First-principles data

Crystal; Space group; Functional; Formation energy [eV atom⁻¹]
NdReB2; Pnma; DFT (PBE); -0.33
BiIO₄; C2/m, #12; r2SCAN+rVV10; -0.78
Li2BeTeBr2; P63mc; DFT (r2SCAN); -1.27
MnPt₂(CN)₄; P1̄, #2; DFT (PBEsol); 0.31
La₂CuCoO₆; R3̄, #148; r2SCAN+rVV10; -2.49
Pb₂CuF₆; P2₁/c, #14; r2SCAN+rVV10; -2.37
Na₂MoF₆; P3̄1m, #162; r2SCAN+U; -2.92
wurtz-stannite Cu₂MgSiSe₄; -; DFT (PBE); -0.53